DFT results

DFT (r2SCAN) predicts that the (100) surface of O'3-NaNiO2 (space group C2/m) (5.0 Å film) has an ionization potential (IP) of 6.41 eV. MS0 gives a sheet of GaCl (space group C2/m) (3 layers) an E_vac − E_CBM of 3.83 eV.